Simulation summary

| Crystal | Space group | Method | Result | lab value |
|---|---|---|---|---|
| CdGaAlTe4 | I-4 | r²SCAN | net spin moment 0.00 μB per atom | - |
| indium(II) sulfide (InS) | C2/m | optB86b-vdW | formation enthalpy -0.56 eV atom⁻¹ | InS (Pnnm): formation enthalpy -138.1 kJ/mol (298.15 K) |
| ordered AcHgIn0.5Ga2.5 | P-4m2 | r²SCAN | V/N 23.4 A^3/atom | - |
| orthorhombic Y2TiO5 | Pnma | r²SCAN | clamped-ion dielectric permittivity ε(∞) 4.12; lowest optical phonon frequency at Γ 87 cm⁻¹; ω_max(Γ) with LO–TO splitting 884 cm⁻¹; mean infrared-active phonon frequency 285 cm⁻¹ | - |
| SnTiPo | P4/nmm | r²SCAN+rVV10 | D_calc 8.87 g/cm3; formation energy with respect to competing phases 87 meV atom⁻¹; cohesive energy per atom 3.94 eV atom⁻¹; electronic density of states at the Fermi level N(EF) 0.35 per eV per atom | - |
| CrSBr | F-43m | r²SCAN+rVV10 | electron DOS mass 0.82 m₀; m*e along the lightest axis 0.66 m₀; heaviest principal electron mass 0.66 m₀; interband spacing to the next-higher band at the electron band edge 0.48 eV; density of states effective mass of holes mdh 9.45 m₀; hole effective mass in the lightest direction 4.78 m₀ | - |
| Cd2Pt4Si | P4/mmm | r²SCAN | formation enthalpy -0.53 eV atom⁻¹ | - |
| VLi5B4 | R-3m | r²SCAN | resistivity ρ at 300 K 11.6 μΩ cm | - |
| NaPbOCl | P4/nmm | r²SCAN+rVV10 | electron effective mass 0.53 m₀ | - |
| Nb2SrO5 | I41/amd | GGA-PBEsol | formation enthalpy -2.82 eV atom⁻¹ | - |
| PaMg2N3 | C2/m | r²SCAN | calculated Kane energy parameter of the lowest vertical band-to-band transition 0.00 eV | - |
| thulium sesquisulfide (Tm2S3) | Pnma | self-consistent phonons (a learned potential corrected by r²SCAN, on DFT's structure as the potential relaxed it when warm) | SCPH volume V at T = 600 K with an interatomic potential corrected to the r2SCAN level 21.02 A^3/atom; vibrational anharmonicity σ at 600 K calculated by SCPH with an r2SCAN-corrected machine-learning force field 0.27; anharmonicity score at 600 K for classical nuclei from SCPH with an r²SCAN-corrected ML potential 0.27 | - |
| Zr2ScON2 | I4/mmm | phonons alone in PBEsol, at 300 K | electronic mean free path ℓ at T = 300 K 6.7 nm | - |
| Ni2BaTe2 | I4/mmm | r²SCAN, from the optical spectrum | ωp,intra 3.69 eV | - |
| ZrSrSe2 | P4/mmm | GGA-PBEsol | net spin moment 0.00 μB per atom | - |
| diarsenic trisulfide (As2S3) | C2 | r²SCAN+rVV10 | net spin moment 0.00 μB per atom | - |